Simulation summary

crystal  space group  system  theory  result
Nb2CuCS2  P3m1  at 10 GPa  r2SCAN  unit-cell parameter a 3.293 Å; unit-cell edge length c 8.890 Å; calculated density 6.476 g/cm³; avg. NN distance rNN 2.186 Å; minimum first-shell coordination distance d_min of C 2.196 Å; distance from C to its farthest first-shell neighbor 2.214 Å
ordered In0.5Al0.5N  R-3m  biaxially strained by +3.6% in the (0001) plane  r2SCAN  unit-cell parameter a 3.187 Å; unit-cell edge length c 15.09 Å; calculated density 6.375 g/cm³; avg. NN distance rNN 2.187 Å; minimum first-shell coordination distance d_min of In 2.323 Å; distance from In to its farthest first-shell neighbor 2.323 Å